First-principles data

When interstitial H near the Si(001)/Si2N2O interface (2.7 Å on the Si side of interface 1, coordinated by 1 N at charge +1 and by 1 Si at charge -1) is calculated with HSE06 (remark: one site in one model; one charge is only metastable; its depth differs with its charge; this method missed its lab check; includes rebonding), the vertical (Franck–Condon) transition level from charge state 0 to +1, above EV of Si is 0.64 eV, the lattice relaxation energy following the vertical 0 → +1 transition is 0.69 eV and the ΔQ between the relaxed geometries of charge states +1 and 0 is 5.4 amu^½ Å.